DFT results

When a neutral Sb-site vacancy ($\mathrm{V_{Sb}}$) in MgAgAs-type ErPtSb (24-atom cell) is calculated with HSE06 hybrid DFT (remark: doubtful: the run may have ended in a false, metastable or unconverged electronic or spin state), the N(E) within ~0.4 eV of E$_{F}$ is 0.292 states/eV per atom, the spin polarization ratio near the Fermi energy is -59.91 % and the total spin moment m$_{s}$ of the cell is 24.23 μB.

When ordered Sr$_{0.375}$Ca$_{0.625}$ in #65 is calculated with optB88-vdW, the N(E) within ~0.4 eV of E$_{F}$ is 1.328 states/eV per atom.